Calculated properties

Compound, Symmetry, System, Functional, Remark, Result
wurtzite AlN, P63mc, "Li on Al's site next to Li on Al's site, charge -1, spin 1/2, about C1 symmetry, nucleus: N with 1 N at 1.40 Å, 2 Al at 1.93 to 1.94 Å and 1 Li at 2.03 Å, 1.4 Å from the atom with the most spin", r2SCAN on HSE06 geometries, "the ground state is unsure; the sign means little, as η is near 1", ¹⁴N nuclear quadrupole coupling constant -4.23 MHz
GaN, -, "B_Ga–In_Ga center, charge +1, spin 1/2, about C1 symmetry, nucleus: N with 3 Ga at 1.93 Å, with the most spin", r2SCAN on HSE06 geometries, -, ¹⁴N nuclear quadrupole coupling constant 4.09 MHz; net unpaired spin inside the atomic Voronoi polyhedron 0.769 electrons